When C (Fd-3m) is measured, the smallest direct gap is 7.3 eV (diamond).
Q: What does GW (G₀W₀@PBE) give for diamond (C)?
A: The calculated minimum vertical band gap is 7.438 eV.